PBEsol gives a sheet of ReWS2Se2 (on the lattice of NbWS2Se2) a mean NN distance of 2.428 Å, a thickness d from the bottommost to the topmost atom of 3.244 Å and an average of the 6 shortest interatomic distances from the Re site of 2.454 Å. PBE+D3(BJ) predicts that Ta₂WReS₈ in Pmm2 ((010)-plane biaxial strain: +2%, cell clamped out of plane) has a mean NN distance of 2.425 Å, a shortest Ta–neighbor distance in the first coordination shell of 2.452 Å and a distance from Ta to its farthest first-shell neighbor of 2.469 Å. PBEsol predicts that InAl₂F₉ in P4/mmm has a mean NN distance of 1.860 Å and a lattice parameter c of 11.31 Å. PBEsol gives germanium disulfide in P4₂/mnm (fixed SnS₂ cell) a mean NN distance of 2.469 Å and an average of the 6 shortest interatomic distances from the Ge site of 2.546 Å. PBE predicts that BaCuFeAs2 in F222 (on the lattice of BaAgFeAs2) has a mean NN distance of 2.705 Å and an average of the 4 shortest interatomic distances from the Cu site of 2.490 Å. PBEsol gives Sn₂F₃I in Cmcm (uniaxial [100] strain of +1%, laterally clamped) a mean NN distance of 2.392 Å, a shortest I–neighbor distance in the first coordination shell of 3.498 Å and a distance from I to its farthest first-shell neighbor of 3.813 Å. PBE predicts that Na₂ZnSi₂O₆ in Fdd2 (uniaxial [010] strain of +2.25%, laterally clamped) has a mean NN distance of 1.790 Å, a shortest Zn–neighbor distance in the first coordination shell of 1.967 Å and a distance from Zn to its farthest first-shell neighbor of 1.997 Å. PBEsol gives ordered Hf₀.₅Zr₀.₅O₂ in P-4m2 ((001)-plane biaxial strain: +1.5%, cell clamped out of plane) a mean NN distance of 2.079 Å, a shortest Hf–neighbor distance in the first coordination shell of 2.074 Å and a distance from Hf to its farthest first-shell neighbor of 2.074 Å.